Simulation summary

formula & space group & system & theory & calculated smallest direct gap [eV] \\
\hline
orthorhombic Ba$_{4}$Pd$_{4}$Te$_{3}$Se & Imm2 & +1% biaxial strain in the (010) plane & r2SCAN & 0.151 \\
AgCuHgSnSe4 & I-4 & - & HSE06 & 0.246 \\
CH4 & I-43m & at 0.5 GPa & DD-r²SCANH & 12.72 \\
orthorhombic Be$_{2}$Zn$_{2}$STe$_{3}$ & Pmm2 & - & HSE06 & 2.368 \\